DFT results

Sr3CaGe2O8 (space group Amm2) | DFT-r2SCAN | heat of formation: -2.71 eV atom⁻¹
Cs2Zn2STe2 (space group C2/m) | r²SCAN+rVV10+SOC (remark: doubtful: it includes the strain energy of another functional's geometry) | heat of formation: -1.02 eV atom⁻¹
Hf5Ti3Ru2 (space group P1) | WC (remark: doubtful: it includes the strain energy of another functional's geometry) | heat of formation: -0.27 eV atom⁻¹
Nb2Ti3C5 (space group C2/m) | SevenNet-l3i5 (machine-learned potential) | heat of formation: -0.78 eV atom⁻¹
BeCdHgS3 (space group P3m1) | DFT-r2SCAN | heat of formation: -0.60 eV atom⁻¹
HfAu5 (space group C2/m) | PET-OMAD-S (machine-learned potential) | heat of formation: -0.32 eV atom⁻¹
Mg2Ga (space group R32) | SCAN+rVV10 (remark: doubtful: it includes the strain energy of another functional's geometry) | heat of formation: -0.09 eV atom⁻¹ [measured: Mg2Ga (P-62c): formation enthalpy -27.2 kJ/mol (derived from measured fusion and liquid mixing enthalpies, fusion and mixing calorimetry)]
KNaCd2Sb2 (space group P-3m1) | PET-OMAD-S (machine-learned potential) | heat of formation: -0.33 eV atom⁻¹
ZrMoTe4 (space group Cm) | SevenNet-l3i5 (machine-learned potential) (remark: doubtful: it includes the strain energy of another functional's geometry) | heat of formation: -0.51 eV atom⁻¹
CaCdI4 (space group C2/m), atomically thin sheet, 1 monolayer | PET-OMAD-S+D3(BJ) (machine-learned potential) | heat of formation: -1.31 eV atom⁻¹
Mo3TeSSe4 (space group Cm) | rev-vdW-DF2 | heat of formation: -0.66 eV atom⁻¹
Cu4Cd2HfSnS8 (space group Amm2) | DFT-HSE06 | heat of formation: -0.71 eV atom⁻¹
MnFeCo2Ni6 (space group P21/m) | DFT-HSE06 (remark: doubtful: it includes the strain energy of another functional's geometry) | heat of formation: -0.16 eV atom⁻¹
ZrCuGeAs (space group P4/nmm) | DFT-PBEsol | heat of formation: -0.67 eV atom⁻¹
Hf2Sn2S5Se3 (space group Pm) | r²SCAN+D3(BJ) | heat of formation: -1.13 eV atom⁻¹
La3Bi2Te (space group P-3m1) | DFT-r2SCAN | heat of formation: -1.51 eV atom⁻¹